{"formula": "Al3Sc", "sg": "Pm-3m", "case": "free-standing 1.18 nm thick (111) film, 5 atomic layers, with 3.5 F atoms/nm² adsorbed in an ordered layer on the top face, 300 K, current along [10-1]", "xc": "RPBE on rescaled r²SCAN geometries", "remark": "not checked against measurements", "Sharvin conductance per width GSh/W at a Fermi-level offset of -0.2 eV [G₀/nm]": 5.51, "Sharvin conductance per width GSh/W at a Fermi-level offset of -0.1 eV [G₀/nm]": 4.34, "Sharvin conductance per width GSh/W at a Fermi-level offset of +0.1 eV [G₀/nm]": 4.22, "Sharvin conductance per width GSh/W at a Fermi-level offset of +0.2 eV [G₀/nm]": 4.58}